Computed values

We ran PBE+D3(BJ) on SnCdO2 in No. 99 and found that its volume is 17 Å³ per atom. We ran SevenNet-l3i5+D3(BJ) (machine-learned potential) on Sn2S3Se in Pmc21 (-1.2% uniaxial strain along [010]) and found that its volume is 24 Å³ per atom. When ZrHfN in No. 65 (uniaxial strain ε = +2% along [010]) is calculated with PBEsol, the volume is 16 Å³ per atom. We ran EAM (force field) on Ni3Pd2CoFe2 in No. 12 (+0.8% (010) biaxial strain) and found that its volume is 12 Å³ per atom.